* Cs5Co3O8 in I-4: r2SCAN+U volume 21 Å³ per atom
* EuI2 in Pnma: r2SCAN+rVV10 density 5.53 g/cm³, energy above competing phases -255 meV/atom, cohesive energy 3.62 eV/atom [measured: EuI2 (phase not stated): density 5.5 g/cm³ (298 K)]
* Li2CrVO4 in C2/m, start: r²SCAN: spin-polarised G0W0 from r2SCAN (with PBE+U's spin-orbit coupling added) band gap by G0W0 from r2SCAN with spin-orbit coupling 1.40 eV, splitting of the conduction edge between the spins by G0W0 from r2SCAN with spin-orbit coupling 0.79 eV, margin from the conduction edge up to the lowest empty d level by G0W0 from r2SCAN with spin-orbit coupling 0.00 eV
* Co2ZnSi in Fm-3m: r²SCAN net moment 0.0 μB per atom
* Mn3Se2S in P-62m: r2SCAN+rVV10 net moment 0.0 μB per atom
* Ba2Mg17 in R-3m: GGA-PBE density 2.25 g/cm³, energy above competing phases -17 meV/atom, cohesive energy 1.61 eV/atom, states at Fermi level 0.55 per eV per atom
* NaNiO in I4/mmm: r²SCAN volume 14 Å³ per atom
* Ba4Cd3O4S3 in P63mc: HSE calculated least direct gap 3.07 eV
* LiCaNiF6 in C2/c: r²SCAN (remark: the magnetic order is undecided) net moment 0.0 μB per atom
* Na3Ni5O10Br2 in P1: r2SCAN+rVV10 energy of formation -1.2 eV per atom
* zinc-blende BeTe: r²SCAN net moment 0.0 μB per atom
* Mg2VN3 in Cmc21: r²SCAN volume 12 Å³ per atom
* GdBiV2O8 in I-4: r²SCAN bulk modulus 145 GPa
* La2Mn2GeO7 in P-421m: r²SCAN largest atomic moment 3.53 μB, magnetisation 0.00 T, lead of parallel spins over the best other order -175 meV per magnetic atom
* Ni2FeF6 in P42/mnm: r2SCAN+U net moment 0.0 μB per atom
* γ-CsPbI3: r²SCAN density 5.14 g/cm³, energy above competing phases -19 meV/atom, cohesive energy 2.66 eV/atom
* BaGaSn in P-6m2: r²SCAN net moment 0.0 μB per atom
* RbTcF4 in C2/c: PBE0 calculated least direct gap 5.28 eV, density 3.90 g/cm³
* K3Ag in Fm-3m: r²SCAN density 2.10 g/cm³, energy above competing phases 165 meV/atom, cohesive energy 1.19 eV/atom, states at Fermi level 0.41 per eV per atom
* FeTa2O6 in Immm: GGA-PBE calculated least direct gap 0.39 eV
* LiGdW2O8 in P2/c: r2SCAN+U (remark: the magnetic order is undecided) largest atomic moment 6.85 μB, magnetisation 0.00 T, lead of parallel spins over the best other order 0.0 meV per magnetic atom
* Mg3P2 in P-3m1: r2SCAN+rVV10 energy of formation -0.8 eV per atom [measured: Mg3P2 (Ia-3): formation enthalpy -464.6 kJ/mol (298 K, relative to white phosphorus)]
* KAgSe in P4/nmm, start: HSE06: G0W0 from HSE06 least direct gap by G0W0 from HSE06 1.92 eV, excess of the least direct gap over the band gap by G0W0 from HSE06 0.00 eV
* Cs2NiP2 in Cmcm: r²SCAN calculated least direct gap 0.91 eV
* TiNiGa in P-62m, spin-restricted: r²SCAN density 7.16 g/cm³, cohesive energy 4.64 eV/atom, states at Fermi level 0.56 per eV per atom
* K2BaSiO4 in Pmn21: r²SCAN energy of formation -2.7 eV per atom
* KIr2SbAs in P4/nmm: r²SCAN density 8.74 g/cm³, energy above competing phases 7 meV/atom, cohesive energy 4.55 eV/atom, states at Fermi level 0.29 per eV per atom
* La2Mn3O9 in Cmmm: r²SCAN largest atomic moment 2.33 μB, magnetisation 0.00 T, lead of parallel spins over the best other order -67 meV per magnetic atom
* NaPO2F2 in P-421m: rev-vdW-DF2 net moment 0.0 μB per atom
* LaWO4Br in P-1: DD-RSH-CAM with spin-orbit coupling calculated band gap 5.2 eV
* BaCrTeO6 in C2: r2SCAN+U net moment 0.0 μB per atom
* MnNi4Al in Cmcm: GGA-PBE volume 12 Å³ per atom